Ru thermal ALD process [RuCl2(CO)3]2/N2H4 on Ru(0001), doses: 10 Pa for 2 s then 100 Pa for 10 s, with 5 s purges by a mean-field microkinetic model on r2SCAN+rVV10//rev-vdW-DF2 (worse than guessing on published processes) (remark: this model missed its lab check; depends on steps whose barriers are unknown; the model has no sink for the precursor's carbon, so any that stays limits growth) => T_low of the atomic layer deposition window, scanned from 50 to 400 °C 300 °C